{"compound": "Ge₅Si₆₇As₆", "space_group": "Cm", "system": "phosphorus substituting for silicon (P_Si)", "method": "the study of a defect (r2SCAN, against HSE06's band edges)", "ΔHf of the defect at EF = E_VBM + Eg/2 in its most favorable growth limit [eV]": -0.73}
{"compound": "monoclinic gallium oxide", "system": "hydrogen in an interstitial position (Hᵢ)", "method": "the study of a defect (r2SCAN, against HSE06's band edges)", "ΔHf of the defect at EF = E_VBM + Eg/2 in its most favorable growth limit [eV]": -0.09}
{"compound": "ZnBe₃Te₄", "space_group": "Pmn2₁", "system": "antimony substituting for tellurium (Sb_Te)", "method": "the study of a defect (r2SCAN+rVV10, against HSE06's band edges, with one trapped carrier's self-interaction removed)", "ΔHf of the defect at EF = E_VBM + Eg/2 in its most favorable growth limit [eV]": 0.22}
{"compound": "KCa4P2I3", "space_group": "R-3m", "system": "Se on I's site", "method": "the study of a defect (r2SCAN, against HSE06's band edges, with one trapped carrier's self-interaction removed)", "ΔHf of the defect at EF = E_VBM + Eg/2 in its most favorable growth limit [eV]": 0.50}
{"compound": "Cu4Al4TeS7", "space_group": "P1", "system": "interstitial H", "method": "the study of a defect (r2SCAN, against HSE06's band edges)", "ΔHf of the defect at EF = E_VBM + Eg/2 in its most favorable growth limit [eV]": 1.04}
{"compound": "PbMg₄Zn₁₄Sn₃Te₂O₃₂", "space_group": "C2", "system": "lithium substituting for zinc (Li_Zn)", "method": "the study of a defect (r2SCAN, against HSE06's band edges, with one trapped carrier's self-interaction removed)", "ΔHf of the defect at EF = E_VBM + Eg/2 in its most favorable growth limit [eV]": 0.62}
{"compound": "hexagonal beryllium nitride", "system": "lithium substituting for beryllium (Li_Be)", "method": "the study of a defect (r2SCAN, against HSE06's band edges, with one trapped carrier's self-interaction removed)", "ΔHf of the defect at EF = E_VBM + Eg/2 in its most favorable growth limit [eV]": 0.14}
{"compound": "Zn4Te3Se", "space_group": "P-43m", "system": "Li on Zn's site", "method": "the study of a defect (r2SCAN+rVV10, against HSE06's band edges)", "ΔHf of the defect at EF = E_VBM + Eg/2 in its most favorable growth limit [eV]": 0.01}
{"compound": "Ba₂PtHfO₆", "space_group": "Fm3̄m", "system": "potassium substituting for barium (K_Ba)", "method": "the study of a defect (r2SCAN+rVV10, against HSE06's band edges, with one trapped carrier's self-interaction removed)", "ΔHf of the defect at EF = E_VBM + Eg/2 in its most favorable growth limit [eV]": -0.32}
{"compound": "BeSiP₂", "space_group": "Pna2₁", "system": "hydrogen in an interstitial position (Hᵢ)", "method": "the study of a defect (r2SCAN+rVV10, against HSE06's band edges)", "ΔHf of the defect at EF = E_VBM + Eg/2 in its most favorable growth limit [eV]": 2.03}
{"compound": "ordered BeGeAs₀.₅P₁.₅", "space_group": "C2", "system": "boron substituting for germanium (B_Ge)", "method": "the study of a defect (r2SCAN, against HSE06's band edges)", "ΔHf of the defect at EF = E_VBM + Eg/2 in its most favorable growth limit [eV]": 0.84}
{"compound": "Be2SiC2", "space_group": "P-4m2", "system": "interstitial H", "method": "the study of a defect (r2SCAN, against HSE06's band edges)", "ΔHf of the defect at EF = E_VBM + Eg/2 in its most favorable growth limit [eV]": 1.41}